Calculated properties

compound & space group & system & method & calculated smallest direct gap [eV] \\
\hline
AlGa$_{2}$P$_{3}$ & I-4m2 & (001) biaxial strain, ε$_{∥}$ = +3%, ε$_{⊥}$ = 0 & GW (G0W0@PBE) & 2.233 \\